Calculated properties

gaseous ReO2(OMe) (name: methoxodioxorhenium) was studied in ωB97X-D3(BJ), where its zero-point energy equals 1.317 eV, its lowest harmonic wavenumber equals 74 cm-1 and its highest harmonic wavenumber equals 3166 cm-1.
Within HSE06 on r2SCAN+rVV10 geometries, Hf₀.₅Zr₀.₅O₂ + 3.12 at.% Mg (cation basis), orthorhombic Pbca, antipolar, with 1.56% of O sites empty to balance the dopant charge (lattice-matched to the polar phase's (111) plane under +2% biaxial strain, own minimum-energy orientation, cation disorder from a single Zr₁₆Hf₁₅MgO₆₃ SQS) (remark: not checked against measurements) is found to have an energy relative to the polar Pca21 film of 4.5 meV per formula unit.